{"compound": "AlHf₃N₂", "space_group": "P6₃/mmc", "method": "DFT-r2SCAN", "theoretical density [g cm⁻³]": 11.48, "formation energy with respect to competing phases [meV atom⁻¹]": 31, "cohesive energy [eV atom⁻¹]": 6.79, "DOS at the Fermi level [per eV per atom]": 0.28}
{"compound": "NaRaNiGe", "space_group": "Cmcm", "method": "DFT-r2SCAN", "theoretical density [g cm⁻³]": 4.72, "formation energy with respect to competing phases [meV atom⁻¹]": 50, "cohesive energy [eV atom⁻¹]": 3.06, "DOS at the Fermi level [per eV per atom]": 0.43}
{"compound": "RbBiF4", "space_group": "Cmc21", "method": "DFT-r2SCAN", "theoretical density [g cm⁻³]": 4.79, "formation energy with respect to competing phases [meV atom⁻¹]": 53, "cohesive energy [eV atom⁻¹]": 3.81, "observed": "RbBiF4 (Fm-3m): density 6.3 g/cm³"}
{"compound": "Sr₈Sb₄H₂O", "space_group": "I4/mmm", "method": "r2SCAN+rVV10", "theoretical density [g cm⁻³]": 4.68, "formation energy with respect to competing phases [meV atom⁻¹]": 4, "cohesive energy [eV atom⁻¹]": 3.72}
{"compound": "LaCu₂Al₂", "space_group": "I4/mmm", "method": "DFT-r2SCAN", "theoretical density [g cm⁻³]": 5.70, "formation energy with respect to competing phases [meV atom⁻¹]": 20, "cohesive energy [eV atom⁻¹]": 4.20, "DOS at the Fermi level [per eV per atom]": 0.56}
{"compound": "FrB₃O₅", "space_group": "P4₁", "method": "DFT-r2SCAN", "theoretical density [g cm⁻³]": 3.93, "formation energy with respect to competing phases [meV atom⁻¹]": 25}
{"compound": "IrSi₂As₃", "space_group": "P2₁/m", "method": "DFT-r2SCAN", "theoretical density [g cm⁻³]": 6.62, "formation energy with respect to competing phases [meV atom⁻¹]": 164, "cohesive energy [eV atom⁻¹]": 4.38, "DOS at the Fermi level [per eV per atom]": 0.07}
{"compound": "RbPt₄Si₃", "space_group": "P4/mmm", "method": "DFT-r2SCAN", "theoretical density [g cm⁻³]": 9.81, "formation energy with respect to competing phases [meV atom⁻¹]": 110, "cohesive energy [eV atom⁻¹]": 5.28, "DOS at the Fermi level [per eV per atom]": 0.31}
{"compound": "LiScB2C2", "space_group": "Imm2", "method": "DFT-r2SCAN", "theoretical density [g cm⁻³]": 3.22, "formation energy with respect to competing phases [meV atom⁻¹]": 75, "cohesive energy [eV atom⁻¹]": 6.04, "DOS at the Fermi level [per eV per atom]": 0.15}
{"compound": "Nb2Te", "space_group": "P4/mmm", "method": "r2SCAN+D4", "theoretical density [g cm⁻³]": 7.91, "DOS at the Fermi level [per eV per atom]": 0.788}
{"compound": "TlNbS₂", "space_group": "P6₃/mmc", "method": "DFT-r2SCAN", "theoretical density [g cm⁻³]": 6.69, "formation energy with respect to competing phases [meV atom⁻¹]": 35, "cohesive energy [eV atom⁻¹]": 4.63, "DOS at the Fermi level [per eV per atom]": 0.48}
{"compound": "TlSbS₄", "space_group": "P4/nbm", "method": "rev-vdW-DF2", "theoretical density [g cm⁻³]": 5.32, "formation energy with respect to competing phases [meV atom⁻¹]": 51}